Computed values

Compound  Space group  Case  Method  E_surf [J/m²]
AuCu3-type YIn3  Pm-3m  (211) surface  r²SCAN+rVV10  1.03
Yb2MgSi2  P4/mbm  (211) surface  r²SCAN+rVV10  1.32